Formula & Space group & Functional & Remark & ΔHf [eV per atom] \\
\hline
TaPd & P4/nmm & LDA & - & -0.38 \\
HfCu2 intermetallic & P6/mmm & RPA@r2SCAN & - & -0.11 \\
Cu10SnGe & C2/m & PBEsol & - & 0.00 \\
Pb3Zn2Te5 (lead zinc telluride) & R3m & r2SCAN+rVV10 & - & -0.44 \\
HfSnS4 (hafnium tin sulfide) & Cmmm & MACE-MPA-0 (machine-learned potential) & - & -0.83 \\
Ca2OS & R-3m & HSE06 & doubtful: two programs disagree under PBEsol & -2.52 \\
Hf2ZrNbN4 (hafnium zirconium niobium nitride) & P4mm & PET-OMat-S (machine-learned potential) & - & -1.61 \\
ZrSn2S3Se3 & P3m1 & HSE06+D3(BJ) & doubtful: it includes the strain energy of another functional's geometry & -0.93 \\
ordered Cd0.4Mg0.6S0.6Se0.4 & R3m & MS0 & - & -1.17 \\
BeHgS2 (beryllium mercury sulfide) & R3m & HSE06 & - & -0.53 \\
TaCu3 intermetallic & P4/mmm & r2SCAN & - & 0.37 \\
Hf2ZrSe4Te2 & P3m1 & rVV10 & - & -1.12 \\